r2SCAN meta-GGA gives CdAl3SiP5 (No. 4) an electronic dielectric permittivity εel (r2SCAN meta-GGA) of 8.17.
r²SCAN+D4 predicts that Sc2Se3 (R-3m) has a shear modulus μ of 21 GPa and an elastic modulus (E) of 51 GPa.
r2SCAN meta-GGA gives the (112) Pt4Au3In surface (No. 123) an electron work function of 5.24 eV.
r2SCAN meta-GGA predicts that BaPtZn (No. 194) has a theoretical band gap of 0.00 eV.